Simulation summary

Sb2As5P5 (Pc) (2 + 2 superlattice) was studied in GGA-PBEsol, where its P–neighbour distance averaged over the 2 closest atoms equals 2.327 Å and its As–neighbour distance averaged over the 2 closest atoms equals 2.519 Å.